r2SCAN on r2SCAN+rVV10 geometries run on wurtzite ZnO with Mg replacing Zn at the 180° domain wall on (10-10), IDB*-type inversion domain wall (zigzag), defect in the 0 charge state, areal defect density 1/101 Å⁻² (remark: not checked against measurements) finished: binding energy between defect and domain wall, E_b > 0 for attraction = 0.017 eV, unsigned energy difference of the defect between the two domains = 0.000 eV
PBE0-D3(BJ)//ωB97X-D3(BJ) run on gas-phase ion-pair process e⁻ + GeH(GeH3) → GeH⁺ + GeH3⁻ + e⁻ (remark: not checked against measurements) finished: 0 K thermochemical threshold energy = 8.60 eV
r2SCAN+rVV10 run on a 5-atom Ta cluster on α-cristobalite SiO2(101) with 4.9 single silanols per nm², lowest form found, unreacted with the surface (remark: this method missed its lab check; may include a change of the surface itself; rests on an intact structure that is metastable against reacting with the surface; the program warned about an electronic state) finished: energy gain per atom on clustering of isolated adatoms (positive if clustering is favourable) = 3.82 eV, binding energy of one atom to the rest of the adsorbed cluster, relative to an isolated adatom (positive if bound) = 5.55 eV, E/atom above the bulk metal = 3.26 eV, E_b/n relative to isolated gas-phase atoms (positive = bound) = 5.04 eV, energy cost of dividing into two surface-bound clusters with 3 and 2 atoms = 6.62 eV
HSE06-D3(BJ)//r2SCAN+rVV10 run on H-terminated 4H-SiC(000-1), reaction SiH3(g) + H* → SiH4(g) (abstraction by a radical) at a surface C atom, in-plane supercell area of 0.98 nm² (remark: not checked against measurements) finished: E(pre-reaction complex) − E(surface) − E(gas-phase reactant) = -0.26 eV, energy of the separated products relative to the separated reactants = 0.47 eV, reaction energy from isolated reactants to adsorbed products (before desorption) = 0.24 eV, desorption energy E_des of the gaseous product = 0.23 eV